DFT results

Crystal & Space group & Case & Theory & Remark & Result \\
\hline
Ba$_{2}$MgAs$_{2}$ & No. 36 & - & DFT-PBEsol & doubtful & relative permittivity ε$_{r}$ (electronic contribution, averaged over directions) 9.652; lattice thermal conductivity (κ$_{xx}$ + κ$_{yy}$ + κ$_{zz}$)/3 at 300 K 1.988 W m⁻¹ K⁻¹; direction-averaged lattice contribution to the thermal conductivity at 300 K with every element isotopically pure 1.998 W m⁻¹ K⁻¹; mean long-wavelength refractive index 3.107 \\
ScRhPtAu & No. 47 & - & HISS & - & calculated band-gap energy 0.00 eV \\
SnZrI$_{5}$Cl & No. 1 & - & DFT-PBEsol & - & atomic volume 37.5 Å³ per atom \\
Sn$_{2}$VS$_{3}$Se$_{3}$ & No. 156 & at 1 GPa & rVV10 & - & magnetization M 0.12 Bohr magnetons per atom \\